## Y<sub>2</sub>Pt<sub>6</sub>P (space group No. 166), (0001)-oriented surface, 22.7 Å thick layer
N12 results
calculated VBM–CBM gap: 0.00 eV

## SrAu2SiTe3Se (space group P1)
DFT-HSE06 results
calculated VBM–CBM gap: 1.68 eV

## ScClI<sub>2</sub> (space group No. 12), atomically thin sheet, 1L
HISS results
calculated VBM–CBM gap: 3.89 eV

## BaCoO<sub>3</sub> (space group No. 63)
DFT-HSE06 results
calculated VBM–CBM gap: 2.31 eV

## ScAsTe (space group P4/nmm), (100) surface, 5.8 Å film
DFT (LDA) results
calculated VBM–CBM gap: 0.00 eV

## AuAg (space group Pmma), (100) surface, 11.9 Å film
v2-sregTM results
calculated VBM–CBM gap: 0.00 eV

## Zr2CuZn6 (space group P-3m1)
DFT-HSE06 results
calculated VBM–CBM gap: 0.00 eV

## MgCdZnSe<sub>3</sub> (space group No. 156), (11-20)-oriented surface, 4.2 Å thick layer
DFT-HSE06 results
calculated VBM–CBM gap: 3.35 eV

## Hf<sub>2</sub>Co<sub>2</sub>In (space group No. 127), (100)-oriented surface, 3.5 Å thick layer
DFT-HSE06 results
calculated VBM–CBM gap: 0.00 eV

## Zn<sub>3</sub>TeS<sub>2</sub> (space group No. 36)
DD-r2SCANH results
calculated VBM–CBM gap: 3.20 eV

## Ca<sub>2</sub>Pt<sub>2</sub>Sn (space group No. 71), (100)-oriented surface, 8.9 Å thick layer
DFT-r2SCAN results
calculated VBM–CBM gap: 0.00 eV

## BaAuIn<sub>3</sub> (space group No. 107), (100)-oriented surface, 4.7 Å thick layer
DFT-PBEsol results
calculated VBM–CBM gap: 0.00 eV

## Fe<sub>2</sub>Pt<sub>3</sub>Al (space group No. 65), (010)-oriented surface, 5.8 Å thick layer
DFT-HSE06 results
calculated VBM–CBM gap: 0.00 eV

## SrSiV2O8 (space group P-3)
BEEF-vdW results
calculated VBM–CBM gap: 3.10 eV

## Ti<sub>2</sub>Pt<sub>3</sub>Zn (space group No. 12)
DFT-HSE06 results
calculated VBM–CBM gap: 0.00 eV

## HfV<sub>6</sub>Ge<sub>6</sub> (space group No. 191), (10-11)-oriented surface, 11.7 Å thick layer
HISS results
calculated VBM–CBM gap: 0.00 eV

## NaLaTiO<sub>4</sub> (space group No. 129)
DFT-HSE06 results
calculated VBM–CBM gap: 4.25 eV

## Ge2Ga2Bi2SeS (space group Pm)
HSE12s results
calculated VBM–CBM gap: 0.42 eV

## V<sub>2</sub>MnSi<sub>6</sub> (space group No. 21)
DFT-r2SCAN results
calculated VBM–CBM gap: 0.00 eV

## Pd<sub>2</sub>AuGa<sub>2</sub> (space group No. 127), (100)-oriented surface, 3.6 Å thick layer
DFT-r2SCAN results
calculated VBM–CBM gap: 0.00 eV

## Mo<sub>2</sub>C (space group No. 58)
HISS+SOC results
calculated VBM–CBM gap: 0.00 eV
lab value: MoC0.5 (alloy, β, hexagonal, P63/mmc): band gap = 0 eV (a metal, no gap)

## MnFeB8 (space group P2/m)
DFT-PBEsol results
calculated VBM–CBM gap: 0.00 eV

## TaMoB (space group No. 63), (001)-oriented surface, 4.7 Å thick layer
r2SCAN+rVV10+SOC results
calculated VBM–CBM gap: 0.00 eV

## NiCuTe, film, in (001) orientation,, ca. 12 Å thick, in the ordered crystal's own setting, outermost Cu sites occupied by Ag
DFT-r2SCAN results
calculated VBM–CBM gap: 0.00 eV